crystal, case, functional, remark, ⁶⁷Zn NMR quadrupolar coupling parameter C_Q [MHz]
non-crystalline In-Zn oxide of metal composition In:Zn = 1:3, "Zn atom (bonded to 4 O; 3.05 Å from the defect) at interstitial H (charge -1; as a hydroxyl; nearest metals Zn at 2.4 Å, Zn at 2.4 Å, Zn at 2.7 Å, Zn at 2.8 Å and Zn at 2.9 Å)", HSE06 on r2SCAN geometries, "such values missed their lab check; a learned potential made the glass; it may ionize in a larger cell; metals trap two of the electrons, and in HSE06 such forms are almost never as stable as charge +1; includes a lasting rearrangement of the glass", -16.5